compound; symmetry; system; method; distance between palladium and its closest atom in the bulk, charge 0 [Å]; Lowdin charge of Pd, bulk defect in charge state 0 [e]; ΔV_rel (bulk, q = 0) [Å³]
silicon; Fd-3m, no. 227; interstitial Pd at the perfect screw dislocation, Burgers vector 1/2⟨110⟩, line along ⟨110⟩, core structure: glide set, reconstructed with a double period, one defect per 15.4 Å of line; DFT (r2SCAN); 2.46; 0.43; 7.8